1. CsCaLu(CN2)F4 in Pnma: r2SCAN magnetic moment 0.00 μB/atom